reaction Al(CH3CH(CH2)CH3)2Cl* → Al(CH3CH(CH2)CH3)Cl* + CH3CH(CH2)CH3* on Al/Cu-terminated θ-CuAl2(101) by rev-vdW-DF2 -> dTS(Al-C), breaking bond 2.48 angstrom, rigid-slab imaginary frequency at the first-order saddle point, given as a positive number 91 cm-1, net adsorbate charge at the transition state from Bader analysis -0.26 e, ΔZPE‡ (forward) -0.01 eV
reaction Al(Me-amd)(CH3)2* → Al(Me-amd)(CH3)* + CH3* on Al/Cu-terminated η2-CuAl(001) (axes b < c < a), Me-amd: N,N'-dimethylacetamidinate by rev-vdW-DF2 -> dTS(Al-C), breaking bond 2.47 angstrom, rigid-slab imaginary frequency at the first-order saddle point, given as a positive number 37 cm-1, net adsorbate charge at the transition state from Bader analysis -0.37 e, ΔZPE‡ (forward) 0.00 eV
the reaction Al(CH3CH(CH2)CH3)3F* + RuF4* → Al(CH3CH(CH2)CH3)2F* + Ru(CH3CH(CH2)CH3)F4* on Al/Ru-terminated RuAl(110) by rev-vdW-DF2 (remark: the barrier may be too low, as DFT didn't follow the whole path) -> dTS(Al-C), breaking bond 2.21 angstrom, TS C···Ru distance (bond formation) 2.46 angstrom, rigid-slab imaginary frequency at the first-order saddle point, given as a positive number 230 cm-1, net adsorbate charge at the transition state from Bader analysis -2.61 e, ΔZPE‡ (forward) 0.04 eV
reaction Al(C2H5)3* → Al(C2H5)2* + C2H5* on Al/Ni-terminated NiAl(110) precovered with 3.0 (EtCp) per nm², surface cell area 1.64 nm² by rev-vdW-DF2 -> dTS(Al-C), breaking bond 2.36 angstrom, rigid-slab imaginary frequency at the first-order saddle point, given as a positive number 41 cm-1, net adsorbate charge at the transition state from Bader analysis 0.08 e, ΔZPE‡ (forward) 0.01 eV